crystal & space group & case & method & result \\
\hline
VMoS$_2$Se$_2$ & P3m1 & - & PBE+D3(BJ) & cell parameter a 3.214 Å; lattice constant c 12.13 Å \\
Cs$_2$SiF$_6$ (cesium hexafluorosilicate) & Fm$\bar{3}$m & (110) face, 6.3 Å thick film & DFT (PBEsol) & specific surface energy 0.1 J/m^2 \\
BiSbTe$_3$ & R3m & - & HSE06 hybrid DFT & calculated smallest direct gap 0.319 eV \\
MgTa2O6 & P42/mnm & (001) surface, 18.4 Å film & DFT (PBEsol) & nearest-neighbor distance averaged over all atoms 1.940 Å; film thickness (nucleus to nucleus) 17.66 Å; min. internuclear distance 1.852 Å \\